Simulation summary

With DFT-PBEsol, we obtain for monoclinic Co2Sb2TeS (#4) a mixing energy relative to CoSbS and CoSbTe in the P21/c structure of 67.35 meV per atom.

With OFR2, we obtain for Co4Sb4Te3S (P1) (remark: doubtful: it includes the strain energy of another functional's geometry) a mixing energy relative to CoSbS and CoSbTe in the P21/c structure of 41.42 meV per atom.